Computed values

We ran r2SCAN on C at the Σ7 (321)[-111] symmetric tilt grain boundary in bcc Mo (interstitial, 2.69 solute atoms per nm²) (remark: the solute changed the boundary's structure) and found that its minimum C-Mo distance is 2.13 angstrom, its Bader charge q<sub>B</sub> of the C impurity is -1.48 e and its change in grain boundary normal expansion with respect to the clean boundary is 0.07 angstrom.